With rev-vdW-DF2, we obtain for O absorbed interstitially just under the (110) surface of W (adsorbate density 5.3 O nm⁻² (3/cell), lowest-energy subsurface position of the weakest-bound atom for depths down to 2.15 Å, remaining adsorbates on the surface) (remark: metastable, as a structure with another adatom moved lies lower) a ν_min(O) (lowest of 3 modes, fixed host) of 323 1/cm, a middle of the three vibrational frequencies of O (host atoms fixed) of 453 1/cm and a largest of the three oxygen vibration frequencies in the rigid-lattice approximation of 668 1/cm.
With rev-vdW-DF2, we obtain for subsurface interstitial O under the Si/Ti-terminated TiSi(210) surface (axes b < c < a, 1.0 O atoms/nm², most stable site up to 2.15 Å deep) (remark: a host atom moved far off its site) a ν_min(O) (lowest of 3 modes, fixed host) of 258 1/cm, a middle of the three vibrational frequencies of O (host atoms fixed) of 515 1/cm and a largest of the three oxygen vibration frequencies in the rigid-lattice approximation of 553 1/cm.